Within r²SCAN, SrTa2Nb2O6 in P4/mmm is found to have a lattice parameter a of 4.161 angstrom and a c lattice constant of 8.077 angstrom.
Within vdW-DF2, fluorine at the oxygen position (site 1 of 2) in cadmium bismuth lead oxide (CdBi2PbO6) in R3, rhombohedral (1 in 24) is found to have a net spin magnetisation per cell of 1 μB and a largest local spin magnetic moment μ_spin of 0.203 μB.
Within HSE, the (001) face of iridium indium oxide (IrIn2O6) in Pnnm, orthorhombic (8.7 Å film) is found to have a work function of 5.4 eV.
Li2RaGeTeSe3 in Cm was studied in HSE, where its crystallographic density Dx equals 4.955 g cm⁻³, its mean nearest-neighbor separation equals 2.574 angstrom, its lattice parameter a equals 8.825 angstrom, its b equals 9.965 angstrom, its c lattice constant equals 6.724 angstrom and its cell angle beta (conventional cell) equals 129.9 °.
Within BEEF-vdW, the Fe-Ru-Co-Ni compound FeRuCoNi in Fmmm, orthorhombic is found to have a DOS within ~0.4 eV of EF of 1.247 states/eV per atom, a degree of spin polarisation around EF of 1.21 % and a largest local spin magnetic moment μ_spin of 2.454 μB.
Neutral silicon on the titanium site (next to 3 Ni, 7 Si and 2 Ti) in hafnium titanium nickel silicide (HfTi3Ni3Si5) in Pm, monoclinic (24-atom cell, from the pure elements) was studied in HSE (remark: doubtful: it includes the strain energy of another functional's geometry), where its formation energy E_f equals -0.2 eV.
HfCo5 in F-43m was studied in r²SCAN, where its lattice parameter a equals 6.690 angstrom.
Within r²SCAN, LaNi3Cu2 in P6/mmm is found to have a DOS within ~0.4 eV of EF of 0.635 states/eV per atom.
Within HSE12s, the (010) surface of BaCu2Ga5 in Immm (14.2 Å film) (remark: doubtful: it includes the strain energy of another functional's geometry) is found to have a γ_surf of 0.9 J m-2.
Within r²SCAN, the (11-20) face of Y-Ni-In compound YNi2In in R-3m, rhombohedral (8.8 Å film) is found to have a mean nearest-neighbor separation of 2.603 angstrom, a film thickness t from the outermost nuclear positions of 6.897 angstrom and a min. internuclear distance of 2.541 angstrom.
Within GGA-PBEsol, the (100) face of scandium aluminum silicide (Sc2AlSi2) in P4/mbm, tetragonal (9.8 Å film) is found to have a γ_surf of 1.7 J m-2.
The (100) surface of GdCr2Si2 in I4/mmm (7.6 Å film) was studied in GGA-PBEsol (remark: doubtful), where its mean nearest-neighbor separation equals 2.518 angstrom, its film thickness t from the outermost nuclear positions equals 6.176 angstrom and its min. internuclear distance equals 2.402 angstrom.
A neutral platinum self-interstitial in radium platinum bismuth oxide (RaPtBiO6) in P312, trigonal (27-atom cell, from the pure elements) was studied in HSE (remark: doubtful: it includes the strain energy of another functional's geometry), where its formation energy E_f equals 1.7 eV.
Within r2SCAN+D4, a (101)-oriented Rb2TeO2F4 surface in I4/m, tetragonal (10.2 Å film) is found to have a valence band maximum below the vacuum level of 6.6 eV.
The (100) face of molybdenum cobalt nickel silicide (MoCoNi2Si5) in I-4m2, tetragonal (3.8 Å film) was studied in vdW-DF2, where its DOS within ~0.2 eV of EF equals 0.941 states/eV per atom.
calcium hafnium oxide (CaHfO3) in R-3, rhombohedral was studied in r2SCAN+D3(BJ)-ATM, where its V/N equals 13 Å3/atom.
the Mo-Cr-Pt compound MoCrPt14 in P4/mmm, tetragonal was studied in r²SCAN, where its DOS within ~0.4 eV of EF equals 1.050 states/eV per atom, its degree of spin polarisation around EF equals 14.45 % and its largest local spin magnetic moment μ_spin equals 3.128 μB.
Within DFT-LDA, the (010) surface of Pt6Cu5Al in Cmmm (5.9 Å film) is found to have a calculated Eg of 0.0 eV.
Fe9ReGe8 in P-62m (far pair) was studied in HSE (remark: doubtful: it includes the strain energy of another functional's geometry), where its E(pair) − E(isolated defects) equals 0.279 eV.
The (100) face of Sc-Au compound ScAu3 in Pmmn, orthorhombic (9.6 Å film) was studied in GGA-PBEsol, where its calculated Eg equals 0.0 eV.
Within HSE03+SOC, the (010) face of cesium sodium vanadium oxide (Cs2NaVO4) in P2_1/m, monoclinic (12.3 Å film) is found to have a calculated minimum direct band gap of 4.801 eV.
The (110) surface of HfTa5Mo4 in P4/mmm (4.5 Å film) was studied in GGA-PBEsol (remark: doubtful), where its DOS within ~0.2 eV of EF equals 1.107 states/eV per atom.
Aluminum at the silicon position (site 1 of 3) in zirconium titanium platinum silicide (ZrTi2Pt3Si3) in P3m1, trigonal (1 in 12) was studied in r²SCAN, where its lattice parameter a equals 4.207 angstrom, its c lattice constant equals 10.38 angstrom, its average nearest-neighbor distance at the 4-coordinate dopant site equals 2.586 angstrom and its atomic volume change ΔΩ/Ω0 equals 0.554 %.
potassium sodium oxide (KNa7O4) in Imm2, orthorhombic was studied in SevenNet-0+D3(BJ) (machine-learned potential), where its highest Γ-point phonon frequency of the simulation cell equals 389.1 cm⁻¹ and its excess enthalpy over a mechanical mixture of P42/mnm K2O and P42/mnm Na2O equals 15.27 meV per atom.